Simulation summary

When Sc₃Lu₂O₇ (space group C2/m) is calculated with r2SCAN, the total magnetic moment per atom is 0.00 μB/atom. We ran HSE06 on tetragonal Ti₃Bi₄O₁₂ and found that its total magnetic moment per atom is 0.00 μB/atom.